DFT results

Within GGA-PBEsol, CdHgO2 (space group R-3m) is found to have a bulk modulus of 90 GPa.
tetragonal MgGeBi₂ (space group No. 122) was studied in N12, where its bulk modulus equals 34 GPa.
CuAsSe (space group P-3m1) was studied in HSE, where its bulk modulus equals 66 GPa.
Within MACE-MPA-0 (machine-learned potential), tetragonal MgLaPd₂Ge (space group No. 119) is found to have a bulk modulus of 75 GPa.
monoclinic Li₂Ga₂SeS₃ (space group No. 5) was studied in SevenNet-l3i5+D3(BJ) (machine-learned potential), where its bulk modulus equals 46 GPa.
rhombohedral NbMo₂CrO₆ (space group No. 146) was studied in GGA-PBEsol (remark: doubtful), where its bulk modulus equals 229 GPa.
orthorhombic TiIr₂ (space group No. 65) was studied in MACE-MPA-0 (machine-learned potential), where its bulk modulus equals 276 GPa.
TiNb2CN2 (space group P3m1) was studied in HSE, where its bulk modulus equals 303 GPa.
triclinic SrAgBr₆ (space group No. 2) was studied in PET-OMAD-S (machine-learned potential), where its bulk modulus equals 12 GPa.
Within LDA, tetragonal TiCu₂Ga (space group No. 123) is found to have a bulk modulus of 156 GPa.
Within GGA-PBEsol, tetragonal CuRh₂Pt (space group No. 119) is found to have a bulk modulus of 262 GPa.
triclinic SnB₂ZrS₃O₃ (space group No. 1) was studied in GGA-PBEsol, where its bulk modulus equals 29 GPa.
Within MACE-MPA-0 (machine-learned potential), cubic LiYAuAl (space group No. 216) is found to have a bulk modulus of 88 GPa.
monoclinic Sc₂InTe₂S₂ (space group No. 12) was studied in PET-OMat-S (machine-learned potential), where its bulk modulus equals 25 GPa.
orthorhombic In₄AlSb₅ (space group No. 44) was studied in GGA-PBEsol, where its bulk modulus equals 44 GPa.
Within GGA-PBEsol, tetragonal VOsPt₂ (space group No. 123) is found to have a bulk modulus of 315 GPa.